Computed values

According to PET-OMat-S (machine-learned potential), PtCu2Al6 (P-3m1) has a lowest optical phonon at the zone centre (negative if imaginary) of 73.22 cm⁻¹.
According to LDA, In2PSb (P-4m2) (+1.2% shear strain between [100] and [001]) has a lowest optical phonon at the zone centre (negative if imaginary) of 48.18 cm⁻¹.
At the SevenNet-0 (machine-learned potential) level, InGaAl2O6 (R3) shows a lowest optical phonon at the zone centre (negative if imaginary) of 140.2 cm⁻¹.
At the PBEsol level, Pb2SnTiO6 (Amm2) shows a lowest optical phonon at the zone centre (negative if imaginary) of -48.73 cm⁻¹, a mean electronic relative permittivity of 6.566 and a long-wavelength refractive index (mean over directions) of 2.562.
According to PBE, cuprite (Cu2O) has a lowest optical phonon at the zone centre (negative if imaginary) of 68.83 cm⁻¹.
At the r²SCAN level, KCdSb (P4/nmm) ((001) in-plane biaxial strain of -1%) (remark: doubtful: the k-mesh, or the interpolation on it, may be too coarse) shows a lowest optical phonon at the zone centre (negative if imaginary) of -35.48 cm⁻¹.
At the PBE level, ordered GeS0.5Se0.5 (R-3m) shows a lowest optical phonon at the zone centre (negative if imaginary) of -103.2 cm⁻¹.
According to PET-OMat-S (machine-learned potential), a sheet of NbS2 has a lowest optical phonon at the zone centre (negative if imaginary) of 181.0 cm⁻¹.
At the PBEsol level, ordered AlAs0.5Sb0.5 (P-4m2) shows a lowest optical phonon at the zone centre (negative if imaginary) of 74.00 cm⁻¹.
At the PET-MAD-S 1.6 (machine-learned potential) level, As2Sb2SeTe5 (Pm) shows a lowest optical phonon at the zone centre (negative if imaginary) of -35.58 cm⁻¹.
At the rigid-ion Morse (force field) level, BaZr2O5 (C2/m) shows a lowest optical phonon at the zone centre (negative if imaginary) of 43.48 cm⁻¹.
According to PBE, beta-WC ((110) in-plane biaxial strain of -1%) has a lowest optical phonon at the zone centre (negative if imaginary) of 405.2 cm⁻¹.
According to PET-OMAD-S (machine-learned potential), HgCd3Zn3Se7 (R3m) has a lowest optical phonon at the zone centre (negative if imaginary) of 18.87 cm⁻¹.
At the EAM (force field) level, CoCu (P-6m2) shows a lowest optical phonon at the zone centre (negative if imaginary) of 118.2 cm⁻¹.
At the SevenNet-0 (machine-learned potential) level, NaPb2S6I (Fm-3m) shows a lowest optical phonon at the zone centre (negative if imaginary) of -155.9 cm⁻¹.
At the PBE level, CsCl-type RuSi (ε_[110] = -1%, uniaxial) shows a lowest optical phonon at the zone centre (negative if imaginary) of 201.7 cm⁻¹.
According to MACE-MPA-0 (machine-learned potential), Pb2HfTiO6 (Pmm2) has a lowest optical phonon at the zone centre (negative if imaginary) of -48.31 cm⁻¹.
At the PET-OMAD-S (machine-learned potential) level, Ta2CS (R-3m) (-2.4% biaxial strain in the (10-10) plane) shows a lowest optical phonon at the zone centre (negative if imaginary) of 145.0 cm⁻¹.
According to PBE+D4, InBP2 (P-4m2) (+3% (001) biaxial strain, out-of-plane dimension fixed) has a lowest optical phonon at the zone centre (negative if imaginary) of 117.6 cm⁻¹.
According to LDA, Li2Sr (Fd-3m) has a lowest optical phonon at the zone centre (negative if imaginary) of 103.2 cm⁻¹.
According to PET-OMAD-S (machine-learned potential), RuSb4 (P-1) has a lowest optical phonon at the zone centre (negative if imaginary) of 58.04 cm⁻¹.
At the PBEsol level, CrIr3 (Pm-3m) shows a lowest optical phonon at the zone centre (negative if imaginary) of 125.5 cm⁻¹.
According to PET-OMAD-S (machine-learned potential), CdZn7Te8 (R3m) has a lowest optical phonon at the zone centre (negative if imaginary) of 19.55 cm⁻¹.
According to PBEsol, Tl2CdGeTe4 (I-42m) (-2% uniaxial strain along [001]) has a lowest optical phonon at the zone centre (negative if imaginary) of -44.12 cm⁻¹.